Computed values

orthorhombic Rh₂Bi (space group Pnma, no. 62); r2SCAN+rVV10; formation energy 0.02 eV per atom
tetragonal Cs₂PtBr₂Cl₄ (space group I4/mmm, no. 139); HSEsol; calculated least direct gap 2.94 eV; density 4.54 g/cm³; energy above competing phases 3 meV/atom